DFT results

- CsLi2H3O3 (P21/m), Se substituting for O (site 2 of 3), 1 in 12: PBEsol substitutional energy 2.59 eV
- Mo3VS3Se5 (P3m1), Al substituting for Mo (site 1 of 3), 1 in 9: SevenNet-l3i5 (machine-learned potential) (remark: doubtful: it includes the strain energy of another functional's geometry) substitutional energy 1.29 eV
- PdGeSe₃ (C2/m, #12), chlorine atom occupying a selenium lattice site (site 1 of 3), 1/18 substitution: PET-OMat-S (machine-learned potential) (remark: doubtful: it includes the strain energy of another functional's geometry) substitutional energy -0.41 eV
- Ta₂CSb₂ (R-3m, #166), tungsten atom occupying a tantalum lattice site, 1/14 substitution: r2SCAN (remark: doubtful: it includes the strain energy of another functional's geometry) substitutional energy 1.22 eV
- Cs₂Li₃At₅ (C2/m, #12), manganese atom occupying a lithium lattice site (6-fold site), 1/9 substitution: r2SCAN substitutional energy 2.89 eV
- Sc5GaN6 (C2/m), Pb substituting for Sc (site 2 of 3), 1 in 15: PBEsol substitutional energy 7.19 eV
- RuPtAl₂ (P4/mmm, #123), palladium atom occupying a platinum lattice site, 1/8 substitution: HSE06 substitutional energy 0.39 eV
- Co₂Al₅ (P6₃/mmc, #194), iridium atom occupying a cobalt lattice site (12-fold site), 1/8 substitution: LDA (remark: doubtful: it includes the strain energy of another functional's geometry) substitutional energy -0.90 eV
- CdCN₂ (cadmium cyanamide) (R-3m, #166), manganese atom occupying a cadmium lattice site, 1/13 substitution: r²SCAN+rVV10 substitutional energy -1.12 eV
- CoCuF6 (C2/m), Ag substituting for Cu, 1 in 4: rVV10 (remark: doubtful: the cells may be in different spin or electronic states, so their differences needn't come from the stated change) substitutional energy 1.96 eV
- CuAu-type copper indium sulfide, cadmium atom occupying an indium lattice site, 1/8 substitution: PBEsol substitutional energy 0.28 eV
- MnIr3 (I4/mmm), Mg substituting for Mn, 1 in 8: r2SCAN substitutional energy 0.30 eV